Computed values

hexagonal NbS [P-6m2]
functional: GGA-PBEsol
basal-plane ρλ: 9.358 10⁻¹⁶ Ω m²
product of resistivity and electron mean free path along the c direction: 6.124 10⁻¹⁶ Ω m²
ΔE relative to the NiAs-type structure: 18.40 meV atom⁻¹

L21 Co2MnGa, ε_[110] = -0.8%, uniaxial
functional: HSE
remark: doubtful
E(ε) − E(0): 0.442 meV atom⁻¹
tension-positive uniaxial stress: -1.357 GPa

tetragonal TaAu2Cu [P4/mmm]
functional: AM05
cell volume per atom: 15.5 Å³/atom

trigonal Ce2O2S [P-3m1]
functional: GGA-PBEsol
remark: without LO-TO splitting
highest phonon wavenumber at q = 0 (without LO–TO splitting): 364 cm-1

MgInGaTe4 [I-4]
functional: M05-2X
computed direct gap E_g,dir: 4.333 eV

hexagonal LaIrZn [P-6m2]
functional: GGA-PBEsol
formation energy per atom: -0.48 eV/atom

SrZrRhAl [F-43m]
functional: PBEsol+DMFT
largest long-lived d-shell local moment in the paramagnetic state: 0.035 μ_B
maximum short-time (τ = 0) d-shell moment: 1.215 μ_B

orthorhombic Cs2MgI3Br [Immm]
functional: evGW0@r2SCAN
computed electronic band gap: 5.47 eV

monoclinic Ag2HgGeS2Te2 [C2]
functional: HSE
computed electronic band gap: 0.74 eV

TaMoB2 [C2]
functional: PBEsol+DMFT
computed electronic band gap: 0.00 eV

orthorhombic GaAl2PAs2 [Imm2]
functional: r²SCAN
computed electronic band gap: 1.80 eV

tetragonal NaMgAsO4 [I-4]
functional: r²SCAN
lattice parameter along the a axis: 5.240 Å
c: 7.698 Å
density ρ: 2.926 g/cc
avg. NN distance r_NN: 1.825 Å